Sr$_{2}$Cu$_{3}$S$_{4}$O [Imm2]
functional: PBEsol
remark: doubtful: the cell and its end members may not have kept one structure
energy of mixing from Sr2Cu3O5 and Sr2Cu3S5 in the Immm structure: 84.16 meV/atom

Sr$_{2}$Cu$_{3}$S$_{2}$O$_{3}$ [Imm2]
functional: PBEsol
remark: doubtful: the cell and its end members may not have kept one structure
energy of mixing from Sr2Cu3O5 and Sr2Cu3S5 in the Immm structure: 132.2 meV/atom